1. LiInSe2 in Pna21: GGA-PBE calculated band gap 1.6 eV; vs observed: band gap = 2.86 eV
2. orthorhombic Li2ReIrB2 in Fdd2, no. 43: r²SCAN calculated band gap 0.0 eV
3. monoclinic KAsSe2 in Cc, no. 9: rev-vdW-DF2 calculated band gap 1.7 eV
4. PbC6ClF in P-1: r²SCAN+rVV10 calculated band gap 0.0 eV